Simulation summary

compound  space group  system  method  remark  valence band maximum below the vacuum level [eV]
SnGeSeTe  Cc  (010) surface, 8.4 Å film  LDA  -  4.84
Ba2MgBi2  Cmc21  (100) surface, 7.5 Å film  HSE06  -  3.59
monoclinic Zr₃S₃Se₂Te  Cm  freestanding sheet, layer count 1  HSEsol  -  5.60
orthorhombic KCd₂F₅(1 0 0) slab  Immm  film thickness 3.5 Å  PBEsol  -  6.95
ScI₃ (scandium triiodide)  -  freestanding sheet  HSE06  -  6.96
cotunnite HfO2  Pnma  (010) surface, 6.6 Å film  HSE06  -  8.97
K3Na2I5  Immm  (010) surface, 6.8 Å film  GAM  -  5.68
monoclinic Pb₄O₂SBr₂(0 1 0) slab  C2/m  film thickness 6.1 Å  r2SCAN+rVV10  -  5.17
trigonal ordered Mg₀.₅Cd₀.₅S₀.₇₅Te₀.₂₅(112̄0) slab  P3m1  film thickness 10.5 Å  HSE06  -  5.75
trigonal ordered In₀.₇₅Ga₀.₂₅P₀.₂₅As₀.₇₅(112̄0) slab  P3m1  film thickness 8.4 Å  PBEsol  -  5.21
monoclinic TiSiO₄ (titanium orthosilicate)  P2₁/c  (0 1 0) facet, film thickness 8.8 Å  HISS  -  9.65
RbCo2Se2  I4/mmm  (101) surface, 11.0 Å film  HSE06  doubtful  3.98